With RS-DDH, we obtain for MgTlAsCl6 in P312 a calculated band gap of 4.9 eV.